Simulation summary

crystal	symmetry	functional	net magnetization [μ_B/atom]
monoclinic SnCrAuTe<sub>5</sub>	P2/m, #10	r2SCAN+rVV10	0.00
cubic CoP<sub>2</sub> (cobalt diphosphide)	Pa-3, #205	DFT (r2SCAN)	0.00
orthorhombic GaY<sub>2</sub>P	Cmcm, #63	DFT (r2SCAN)	0.00
cubic Fe<sub>2</sub>Nb	Fd-3m, #227	r2SCAN+rVV10	1.47
hexagonal Os<sub>3</sub>W	P-6m2, #187	DFT (r2SCAN)	0.00
orthorhombic TcTi<sub>2</sub>O<sub>6</sub>	Imm2, #44	DFT (r2SCAN)	0.00
cubic Ni<sub>3</sub>MgC	Pm-3m, #221	DFT-PBEsol	0.00
tetragonal Ti<sub>2</sub>SrH<sub>6</sub>	I4<sub>1</sub>md, #109	DFT (r2SCAN)	0.00
orthorhombic SnRuSi<sub>2</sub>As<sub>5</sub>	Cmce, #64	r2SCAN+rVV10	0.00
Cu2TiO3(SeO3)	C2/c	r2SCAN+rVV10	0.00
tetragonal Mn<sub>2</sub>BeF<sub>6</sub>	I4<sub>1</sub>/acd, #142	r2SCAN+U	0.00
cubic InIr<sub>2</sub>Y	Fm-3m, #225	DFT (r2SCAN)	0.00